Compound  Space group  System  Theory  Remark  Result
gallium(III) nitride  -  Be_Ga–Fe_Ga complex, charge 0, spin 3, about C1 symmetry, nucleus: Ga with 4 N at 1.95 Å, 3.17 Å from the atom with the most spin  DD-PBE0 on HSE06 geometries  a state with opposed spins is lower; not HSE06's ground state  quadrupole coupling eQVzz/h of ⁶⁹Ga 3.27 MHz; net spin on the atom (in its Voronoi cell) 0.009 electrons
β-gallia  No. 12  Li_Ga–N_O complex, charge +1, spin 1, on the Ga site with 4 O at a mean 1.84 Å and the O site with 3 Ga at a mean 1.91 Å, about C1 symmetry, nucleus: Ga with 5 O at 1.92 to 2.04 Å and 1 N at 2.20 Å, 2.2 Å from the atom with the most spin  HSE06  the sign means little, as η is near 1  quadrupole coupling eQVzz/h of ⁶⁹Ga 17.1 MHz; field-gradient asymmetry η 0.95